Computed values

- gas-phase dissociation AlMe(nPr)⁺ → AlMe + nPr⁺ (rearranged): ωB97M-V//ωB97X-D3(BJ) (remark: not checked against measurements) dissociation energy (T = 0 K) 2.90 eV
- gas-phase dissociation ZrF4(SMe2)⁻ (in loosely held pieces) → ZrF3(SMe2) + F⁻: ωB97M-V//ωB97X-D3(BJ) (remark: not checked against measurements) dissociation energy (T = 0 K) 4.01 eV
- reaction CF3CF2CH3⁺(g) → CH3CF2CF2⁺(g) + F(g), parent molecule: 1,1,1,2,2-pentafluoropropane: ωB97M-V//ωB97X-D3(BJ) (remark: not checked against measurements) dissociation energy (T = 0 K) 2.46 eV
- the gas-phase dissociation Hf(SiMe3)(OMe)3⁻ → Hf(SiMe3)(OMe)2 + OCH3⁻: ωB97M-V//ωB97X-D3(BJ) (remark: not checked against measurements; the ion is at best metastable; a dipole-bound anion wouldn't show in this basis) dissociation energy (T = 0 K) 3.63 eV
- gas-phase dissociation CF2ClCF2Cl⁺ (much stretched) → CF2ClCFCl⁺ + F, parent molecule: 1,2-dichlorotetrafluoroethane: ωB97M-V//ωB97X-D3(BJ) (remark: not checked against measurements; DFT may falsely share the charge between the ion's pieces) dissociation energy (T = 0 K) 2.14 eV
- the gas-phase dissociation Mn(CO)2⁺ → Mn(CO) + CO⁺: ωB97M-V//ωB97X-D3(BJ) (remark: not checked against measurements; unsure, as CCSD(T) disagrees; a ligand is only loosely held, with no true bond) dissociation energy (T = 0 K) 8.07 eV
- the gas-phase dissociation ZnEt(SiMe3)⁻ → ZnEt⁻ + SiMe3: ωB97M-V//ωB97X-D3(BJ) (remark: not checked against measurements; the ion is at best metastable) dissociation energy (T = 0 K) 1.88 eV
- reaction WO2F⁺(g) → WO2⁺(g) + F(g): ωB97M-V//ωB97X-D3(BJ) (remark: not checked against measurements) dissociation energy (T = 0 K) 5.20 eV